Calculated properties

Crystal	Space group	Functional	Magnetization M [Bohr magnetons per atom]
tetragonal AcNaS<sub>2</sub>	I4<sub>1</sub>/amd, #141	HSE06	0.00
rhombohedral indium selenoiodide	R3m, #160	r2SCAN	0.00
rhombohedral Au<sub>3</sub>Cs<sub>3</sub>Sb<sub>2</sub>	R-3m, #166	HSEsol	0.00
tetragonal MgBaTe<sub>2</sub>	I-42d, #122	HSEsol	0.00
triclinic TlC<sub>4</sub>F	P1, #1	r2SCAN+rVV10	0.00
rhombohedral FeMn<sub>3</sub>P<sub>4</sub>	R3, #146	PBE	0.12
monoclinic YKP<sub>2</sub>S<sub>6</sub>	P2<sub>1</sub>, #4	r2SCAN	0.00
trigonal Bi<sub>2</sub>Ca<sub>2</sub>Ba	P-3m1, #164	r2SCAN+rVV10	0.00